Computed values

* Ge1 Rh1 Ti1 (Pnma, orthorhombic): r²SCAN CIELAB lightness L* 79, a* value 1, CIELAB yellow-blue coordinate b* 2, CIELAB chroma 2
* Al2 Fe1 Ir3 (P4/mmm, tetragonal): r²SCAN 3d-projected electron count per Fe site in the occupied bands 6.4, occupied Fe 3d band center relative to the Fermi level -4.18 eV, 5d-projected electron count per Ir site in the occupied bands 8.2, occupied Ir 5d band center relative to the Fermi level -3.82 eV, 3p-projected electron count per Al site in the occupied bands 2.2, occupied Al 3p band center relative to the Fermi level -5.37 eV
* F6 In2 Ti1 (C2/m, monoclinic): r2SCAN+SOC r2SCAN+SOC band gap 1.33 eV
* Co4 Mn1 Y1 (F-43m, cubic): r²SCAN distance between nearest cobalt atoms 2.44 Å, nearest-neighbour Mn–Co distance 2.88 Å, nearest-neighbour Y–Co distance 2.88 Å
* Ca1 Ir1 La1 O6 (P-31c, trigonal): r²SCAN second-order elastic constant C11 193 GPa, second-order elastic constant C12 108 GPa, second-order elastic constant C13 86.2 GPa, second-order elastic constant C33 108 GPa, second-order elastic constant C44 53.5 GPa, second-order elastic constant C15 11.1 GPa
* Ag2 Ba1 Bi2 (I4/mmm, tetragonal): r2SCAN+rVV10 bare intraband plasma frequency ħω_p 3.13 eV, minimum Drude plasma frequency over polarization directions 3.06 eV, lowest plasmon energy 10.53 eV, fraction of incident sunlight absorbed by an opaque specimen 53 %, daylight transmittance of a 10 nm film 33 %, width of the energy range where the principal components of Re ε differ in sign 0.00 eV
* Ag1 Rh1 Y3 (C2/m, monoclinic): r²SCAN product of resistivity and electron mean free path along the least favourable axis 28.3 ×10⁻¹⁶ Ω m²
* Au5 Ca1 Pd6 (Immm, orthorhombic): r²SCAN interband imaginary permittivity ε″ at 3 eV 11, interband imaginary permittivity ε″ at 5 eV 5.3
* Ce2 I3 N1 (C2/m, monoclinic): r2SCAN+rVV10 m*_DOS,h 10 mₑ, effective density of states at the valence band edge at room temperature 8.5e+20 cm⁻³, energy separation to the next valence band of the same spin 0.05 eV
* Ba1 Sb2 Sn4 (R-3m, rhombohedral): r2SCAN+rVV10 5p-projected electron count per Ba site in the occupied bands 6.0, occupied Ba 5p band center relative to the Fermi level -14.27 eV, 5s-projected electron count per Sn site in the occupied bands 1.7, occupied Sn 5s band center relative to the Fermi level -6.72 eV, 5p-projected electron count per Sn site in the occupied bands 2.3, occupied Sn 5p band center relative to the Fermi level -3.49 eV
* BaNiAl4 (Cmcm): r²SCAN bare intraband plasma frequency ħω_p 4.27 eV, minimum Drude plasma frequency over polarization directions 2.90 eV, lowest plasmon energy 12.35 eV, LSPR quality factor −ε′/ε″ (λ = 633 nm) 0.21, fraction of incident sunlight absorbed by an opaque specimen 36 %, daylight transmittance of a 10 nm film 20 %
* Ga4 Ni3 Sr3 (R3m, rhombohedral): r²SCAN absolute value of eQV_zz/h at the nickel nucleus 6.06 MHz, highest NQR transition frequency for Ni 3.37 MHz
* Am1 Cs4 F10 (C2/m, monoclinic): r²SCAN m_h* (3° from c*) 15 mₑ
* KNa2UF6 (R3): r2SCAN+U shifted to the HSE06 gap static index of refraction (electronic only) 1.48, high-frequency dielectric constant 2.20, refractive index at 589 nm 1.51, Δn (long-wavelength limit) 0.003, optical anisotropy Δn (589 nm) 0.003, direct optical absorption onset E_onset at 1 μm⁻¹ 3.51 eV
* C10H9ClCuN2O5 (C2/m, monoclinic): r2SCAN+rVV10 μ_0M_s 0.042 T
* Al2 Y1 Zn10 (Fmmm, orthorhombic): r²SCAN CIELAB lightness L* 88, a* value -1, CIELAB yellow-blue coordinate b* -2, CIELAB chroma 2